First-principles data

| Formula | Case | Theory | Remark | Result |
|---|---|---|---|---|
| amorphous SiO2 with 4.1 OH per nm² | etch step (*O)SiF3 + FNO(g) → *ONO + SiF4(g) (FNO breaking the last Si-O back bond; once the site has reacted with 2 HF), at the Si that starts bonded to F at 1.56, F at 1.57, F at 1.57 and O at 1.60 Å, whose 1.60 Å bond breaks, 1.45 nm² cell | HSE06-D3(BJ)//r²SCAN+rVV10 with a ωB97M-V cluster correction | not checked against measurements; one patch of a glass that a learned potential made; one site of one small amorphous model; the surface is metastable, as it has a lower form | binding energy of the reactant to the surface (negative if bound) -0.35 eV; energy of reaction for infinitely separated reactants and products 0.06 eV; reaction energy from separated reactants to adsorbed products -0.04 eV; energy required to desorb the volatile reaction product 0.10 eV |
| amorphous InGaZnO4 of low density (4.75 g/cm³) | Ga atom (bonded to 4 O; 3.34 Å from the defect) at interstitial H (charge +1; as a hydroxyl; nearest metals In at 2.5 Å, In at 2.5 Å, Zn at 2.6 Å, In at 2.7 Å and In at 2.7 Å) | DFT (r2SCAN) | such values missed their lab check; a learned potential made the glass | gallium-71 quadrupolar coupling C_Q -10.4 MHz; electric-field-gradient (EFG) asymmetry η 0.74 |